Simulation summary

V2N3 in P-3m1, (10-10) surface, slab thickness = 9.6 Å / r²SCAN / density of states within about 0.2 eV of the Fermi level: 0.365 states/eV per atom
WGeSi in I4mm / LDA / density of states within about 0.2 eV of the Fermi level: 0.178 states/eV per atom / mean Fermi velocity: 4.757 10⁵ m/s
rutile VO2 in P42/mnm, (001) surface, 5.6 Å film / PBE / density of states within about 0.2 eV of the Fermi level: 0.448 states/eV per atom / spin polarisation near the Fermi level: 99.73 % / largest spin moment on one atom: 1.252 μB
W2GeSi3, (010)-oriented film, t_film ≈ 12 Å, surface ∥ parent {110}_tet / PBE / density of states within about 0.2 eV of the Fermi level: 0.564 states/eV per atom